Computed values

When a (101)-oriented surface of FeMn (P4/mmm) (15.8 Å film) is calculated with GGA-PBEsol (remark: doubtful), the mean nearest-neighbour distance is 2.349 Å, the slab thickness d between the centres of the outermost atoms is 13.80 Å and the shortest interatomic distance is 2.314 Å.
When a neutral Cu interstitial in Ga2S2Te (I41md) (30-atom cell, from the pure elements) is calculated with GGA-PBEsol, the defect formation enthalpy ΔHf is 1.3 eV.
We ran GGA-PBEsol on a (100)-oriented surface of matlockite (PbFCl) (8.1 Å film) and found that its surface energy σ is 0.3 J/m².
We ran vdW-DF2 on a (11-20)-oriented surface of ferroelectric LiNbO3 (R3c) (10.4 Å film) and found that its E_vac − E_VBM is 7.0 eV.
When a neutral Si vacancy defect (next to 3 C) in Si3C (R-3m) (32-atom cell) is calculated with GGA-PBEsol, the electronic density of states near the Fermi level (within about 0.4 eV) is 0.263 states/eV per atom.
When a sheet of SnGeSeTe (Pm) (1 layer) is calculated with r2SCAN+rVV10, the mean nearest-neighbour distance is 2.665 Å, the separation of the outermost nuclei along the surface normal is 2.871 Å, the a is 4.187 Å and the b-axis length is 4.463 Å.
When a (100)-oriented surface of HfZr4O10 (I4/m) (8.0 Å film) is calculated with LDA (remark: doubtful: it includes the strain energy of another functional's geometry), the surface energy σ is 2.7 J/m².
When a (100)-oriented surface of LaCu2Ge2 (I4/mmm) (4.2 Å film) is calculated with GGA-PBEsol, the work function is 4.0 eV.
We ran GGA-PBEsol on a sheet of HfSnS4 (C2/m) (1 layer) and found that its E_vac − E_CBM is 6.3 eV.
When the (100) surface of SnO2 (I4/m) (16.0 Å film) is calculated with PBEsol+D3(BJ) (remark: doubtful: it includes the strain energy of another functional's geometry), the surface energy σ is 1.0 J/m².
We ran GGA-PBEsol on neutral antisite Hf on the Ti sublattice (site 1 of 2) in HfZrTi4N6 (C2/m) (24-atom cell, from the pure elements) and found that its defect formation enthalpy ΔHf is 0.2 eV.
We ran GGA-PBE on a (100)-oriented surface of MoGeSi (I4mm) (4.9 Å film) and found that its work function is 4.8 eV.
When a (11-20)-oriented surface of PbCdSeTe (R3m) (6.5 Å film) is calculated with GGA-PBE, the E_vac − E_CBM is 3.3 eV.
We ran LDA on NbMoSe4 (P-6m2) (remark: doubtful) and found that its electronic density of states near the Fermi level (within about 0.4 eV) is 0.393 states/eV per atom.
We ran MACE-MPA-0 (machine-learned potential) on NiPb3P4 (I-42m) and found that its mean atomic volume is 26 A^3/atom.
We ran GGA-PBE on Si-site Mg (next to 4 Si) in Ge2Si5C (I-4) (1 in 20) and found that its ΔE_sub is 2.3 eV.